Within r²SCAN, at 300 K with vibrations, LaGaOSe2 (Pca21) is found to have an equilibrium volume at 300 K (r2SCAN + phonons) of 22.29 Å³/atom.

Within r²SCAN+U, tetragonal K2NaVOF5 (I4mm) is found to have a bulk modulus B of 51 GPa.

Within HSE06, triclinic SbI3Br2Cl6 (P-1) is found to have a calculated minimum direct energy gap of 1.84 eV.

Within r2SCAN, rhombohedral lithium aluminum hexahydride (R-3) is found to have a ρ_calc of 1.03 g/cc, an energy relative to competing phases of -16 meV per atom and a cohesive energy of 2.57 eV/atom. As measured, Li3AlH6 (R-3) has a density of 1.02 g/cm³.

A (101)-oriented surface of orthorhombic Sr2ZnS3 (Pnma) was studied in r²SCAN+rVV10, where its γ_surf equals 0.76 J/m2.

Cs2Te2 (Pbam) was studied in r2SCAN, where its magnetic moment per atom equals 0.00 μ_B/atom.

A (10-17)-oriented surface of rhombohedral Fe6Co (R-3m) was studied in r2SCAN, where its vacuum work function equals 4.89 eV.

rhombohedral MgIn2N2 (R-3m) was studied in r2SCAN, where its modulus of elasticity in shear equals 64 GPa and its modulus of elasticity equals 161 GPa.

Within r²SCAN+rVV10, a (111)-oriented surface of orthorhombic TeI3Cl (Pmn21) is found to have a γ_surf of 0.14 J/m2.

Within HSE06 with spin-orbit coupling where it matters, at 300 K, K6Ti2O7 (P21/c) (carriers: electrons) is found to have a m*_DOS,e (HSE06) of 0.58 m₀.

monoclinic CuCoS4 (P21/c) was studied in r2SCAN, where its ρ_calc equals 4.63 g/cc, its energy relative to competing phases equals 35 meV per atom, its cohesive energy equals 3.72 eV/atom and its density of states at the Fermi energy equals 0.33 per eV per atom.

Within derived from AMSET without the carriers' screening of phonons (r²SCAN's bands fitted to HSE06's, with spin-orbit coupling), and from the phonons' Boltzmann equation (r²SCAN+rVV10), orthorhombic Ca2ZnP2 (Cmc21) is found to have a dimensionless figure of merit at 600 K, optimised over electron concentration, with the phonon thermal conductivity scaled from 300 K of 0.216.